Simulation summary

VN2S6 (space group R3), +1.5% biaxial strain in the (0001) plane; HSE06+D3(BJ); volume 17 Å³ per atom
PoAlGaS4 (space group I-4); SCAN+rVV10; volume 24 Å³ per atom